DFT results

With PBEsol, we obtain for tetragonal AgBaGa3 (I4mm) an electronic DOS in a window of about ±0.2 eV centered on the Fermi energy of 0.421 states/eV per atom, a VRH shear modulus G of 27.99 GPa, a Young's modulus E in the Hill approximation of 72.17 GPa, an elastic constant C11 of 91.28 GPa, an elastic constant C12 of 25.80 GPa and an elastic constant C13 of 49.14 GPa.
Calculations on tetragonal Al4Cu5W (P4/mmm) with PBEsol yield an electronic DOS in a window of about ±0.2 eV centered on the Fermi energy of 0.253 states/eV per atom.
Calculations on monoclinic Au2BaSn2 (P2_1/m) with PBEsol (remark: doubtful) yield an electronic DOS in a window of about ±0.2 eV centered on the Fermi energy of 0.487 states/eV per atom.
With r2SCAN, we obtain for tetragonal Co3Ni2Rh (P4/mmm) an electronic DOS in a window of about ±0.2 eV centered on the Fermi energy of 0.847 states/eV per atom, a spin polarization P close to the Fermi level of -61.68 % and a max. atomic spin moment ms of 2.074 μ_B.